Simulation summary

## MgCdSeS (space group #156)
r2SCAN+rVV10 results
Vzz(Se): 8.12 ×10²¹ V/m²
Se-site field-gradient asymmetry parameter: 0.00
Vzz(S): -3.71 ×10²¹ V/m²
S-site field-gradient asymmetry parameter: 0.00
S quadrupolar coupling constant CQ (absolute value): 6.23 MHz
highest pure quadrupole resonance frequency of sulfur: 3.12 MHz

## Au8GaSi2 (space group #12)
DFT-r2SCAN results
Vzz(Ga): -5.55 ×10²¹ V/m²
Ga-site field-gradient asymmetry parameter: 0.68
Ga quadrupolar coupling constant CQ (absolute value): 22.9 MHz
highest pure quadrupole resonance frequency of gallium: 12.3 MHz
Vzz(Si): -1.36 ×10²¹ V/m²
Si-site field-gradient asymmetry parameter: 0.47

## CuAu3GaAl (space group #11)
DFT-r2SCAN results
Vzz(Cu): -1.03 ×10²¹ V/m²
Cu-site field-gradient asymmetry parameter: 0.72
Cu quadrupolar coupling constant CQ (absolute value): 5.48 MHz
highest pure quadrupole resonance frequency of copper: 2.97 MHz
Vzz(Ga): -3.19 ×10²¹ V/m²
Ga-site field-gradient asymmetry parameter: 0.17

## Sr2Pt2Sb (space group #71)
r2SCAN+rVV10 results
Vzz(Sr): -5.24 ×10²¹ V/m²
Sr-site field-gradient asymmetry parameter: 0.89
Sr quadrupolar coupling constant CQ (absolute value): 38.7 MHz
highest pure quadrupole resonance frequency of strontium: 6.01 MHz
Vzz(Sb): -20.4 ×10²¹ V/m²
Sb-site field-gradient asymmetry parameter: 0.17